RuRhPt4Al6 (I4/mmm); HSE06; DOS within ~0.4 eV of EF 0.206 states/eV per atom; highest phonon frequency at q = 0 for the cell used in the calculation 382.6 cm^-1
MoPd2Ir (Cmcm); r2SCAN; DOS within ~0.4 eV of EF 0.779 states/eV per atom; highest phonon frequency at q = 0 for the cell used in the calculation 230.3 cm^-1; excess enthalpy over a mechanical mixture of P63/mmc MoIr3 and P63/mmc MoPd3 46.24 meV atom⁻¹
Co2PtNiAlSi (I2_12_12_1), (100) plane strained biaxially by -1.5%; LAK; DOS within ~0.4 eV of EF 0.745 states/eV per atom
Sc6CoNi3Zn2 (I4mm), -0.8% biaxial strain in the (001) plane; r2SCAN+rVV10; DOS within ~0.4 eV of EF 0.629 states/eV per atom; total energy per atom referenced to zero strain 1.385 meV atom⁻¹; mean in-plane stress σ∥ (positive = tensile) -1.574 GPa
nickel trialuminide (P-1); BEEF-vdW; DOS within ~0.4 eV of EF 0.468 states/eV per atom
TiNiGa (P-62m); PBEsol; DOS within ~0.4 eV of EF 0.625 states/eV per atom
MnWPt10 (C2/m); HSEsol (remark: not the ground state; doubtful); DOS within ~0.4 eV of EF 0.599 states/eV per atom; excess enthalpy over a mechanical mixture of Cmmm WPt5 and Cmmm MnPt5 -14.12 meV atom⁻¹
NbCr3C4 (Pm-3m); AM05; DOS within ~0.4 eV of EF 0.866 states/eV per atom; spin polarization near EF 47.34 %; largest on-site spin moment 1.394 Bohr magnetons
Ni3SnN (Pm-3m); MS0; DOS within ~0.4 eV of EF 0.452 states/eV per atom
SnZr3STe7 (P3m1), (0001)-plane biaxial strain: -3.6%, cell clamped out of plane; rVV10; DOS within ~0.4 eV of EF 0.458 states/eV per atom; total energy per atom referenced to zero strain 23.86 meV atom⁻¹; mean in-plane stress σ∥ (positive = tensile) -3.438 GPa
HfZr2ScGa4Sb4 (Imm2); HSE06; DOS within ~0.4 eV of EF 0.457 states/eV per atom; excess enthalpy over a mechanical mixture of I4mm HfSc3Ga4Sb4 and I4mm HfZr3Ga4Sb4 12.63 meV atom⁻¹
MgMn2Au2Sn (Imm2); HSE06 (remark: not the ground state; doubtful: it relaxed to a cell whose proportions differ from the given one's by over 8%); DOS within ~0.4 eV of EF 0.348 states/eV per atom; spin polarization near EF -33.37 %; largest on-site spin moment 4.523 Bohr magnetons; excess enthalpy over a mechanical mixture of F-43m MgMn4Sn and F-43m MgAu4Sn -894.0 meV atom⁻¹